LiCoPaO4 (space group #74) / HSE06 / computed minimum direct band gap 4.38 eV / computed Eg^SOC 4.22 eV
AgMgF3 (space group #62) / HSE06 / computed minimum direct band gap 4.26 eV / computed Eg^SOC 4.11 eV / computed lowest direct bandgap including spin-orbit interaction 4.11 eV
M′-type SmTaO4 / HSE06 (remark: 4f levels left out) / computed minimum direct band gap 6.04 eV / computed Eg^SOC 5.58 eV / computed lowest direct bandgap including spin-orbit interaction 5.99 eV [experimental value: SmTaO4 (C2/c): optical gap 3.68 eV (diffuse reflectance)]
AgCoF3 (space group #2) / HSE06 / computed minimum direct band gap 3.01 eV
K3BS3O12 (space group Ibca) / HSE06 / computed minimum direct band gap 7.30 eV / computed Eg^SOC 7.30 eV
RbAu2PS4 (space group I222) / HSE06 / computed minimum direct band gap 2.46 eV / computed Eg^SOC 2.24 eV / computed lowest direct bandgap including spin-orbit interaction 2.32 eV
Cs2TeSe4 (space group #12) / HSE06 / computed minimum direct band gap 1.88 eV / computed Eg^SOC 1.63 eV / computed lowest direct bandgap including spin-orbit interaction 1.82 eV
Rb2NpO4(O2) (space group Immm) / r²SCAN / computed minimum direct band gap 0.89 eV / computed Eg^SOC 0.74 eV
Tl9CeTe6 (space group #87) / HSE06 / computed minimum direct band gap 1.17 eV
Ba2VO(PO4)2 (space group C2/c) / HSE06 / computed minimum direct band gap 3.98 eV
C8H24Cl2N2O (space group #15) / HSE06 / computed minimum direct band gap 6.93 eV / computed Eg^SOC 6.90 eV
Y3In3UTe8 (space group #166) / r2SCAN+rVV10 / computed minimum direct band gap 0.32 eV
LiAg5Br6 (space group #156) / HSE06 / computed minimum direct band gap 2.26 eV / computed Eg^SOC 2.24 eV
BaZnBe2F8 (space group #12) / HSE06 / computed minimum direct band gap 8.70 eV / computed Eg^SOC 8.50 eV
CsAuUS3 (space group #63) / HSE06 / computed minimum direct band gap 2.35 eV
C11H16O6 (space group #4) / HSE06 / computed minimum direct band gap 5.83 eV / computed Eg^SOC 5.82 eV
Rb3Co(CN)6 (space group #14) / HSE06 / computed minimum direct band gap 6.89 eV / computed Eg^SOC 6.84 eV
RbHf2(PO4)3 (space group R-3c) / HSE06 / computed minimum direct band gap 7.09 eV / computed Eg^SOC 7.04 eV / computed lowest direct bandgap including spin-orbit interaction 7.06 eV
NaEu(SO4)2 (space group #11) / HSE06 / computed minimum direct band gap 2.61 eV
Li3Ce2PuS6 (space group #12) / HSE06 / computed minimum direct band gap 2.56 eV
CsBeCrS3 (space group #63) / HSE06 / computed minimum direct band gap 2.44 eV
ZrS2 (space group R-3m) / HSE06 / computed minimum direct band gap 2.48 eV / computed Eg^SOC 1.59 eV [experimental value: ZrS2 (phase not stated): band gap 1.68 eV (single crystal, 298 K, indirect, E perpendicular to c, optical transmission)]
BiB3S6 (space group #1) / HSE06 / computed minimum direct band gap 2.02 eV / computed Eg^SOC 1.37 eV / computed lowest direct bandgap including spin-orbit interaction 1.66 eV
C6H14Cl4N2Pd (space group #2) / HSE06 / computed minimum direct band gap 3.17 eV / computed Eg^SOC 3.12 eV
K2InCl4F (space group P4/mmm) / HSE06 / computed minimum direct band gap 4.91 eV / computed Eg^SOC 4.86 eV
K3Mg2AsO6 (space group C2/m) / HSE06 / computed minimum direct band gap 5.12 eV / computed Eg^SOC 4.88 eV
SmHP4O12 (space group #2) / HSE06 (remark: 4f levels left out) / computed minimum direct band gap 7.98 eV
Rb3MgMn2F9 (space group #164) / HSE06 / computed minimum direct band gap 5.92 eV
Ag2ZnSeBr2 (space group Cmc21) / HSE06 / computed minimum direct band gap 2.27 eV / computed Eg^SOC 2.26 eV
SrGa2TiO6 (space group #15) / HSE06 / computed minimum direct band gap 5.46 eV / computed Eg^SOC 5.34 eV
La5As2O10Cl (space group #12) / HSE06 / computed minimum direct band gap 4.58 eV / computed Eg^SOC 4.54 eV
Mg9Si5 (space group #176) / HSE06 / computed minimum direct band gap 0.45 eV / computed Eg^SOC 0.17 eV / computed lowest direct bandgap including spin-orbit interaction 0.47 eV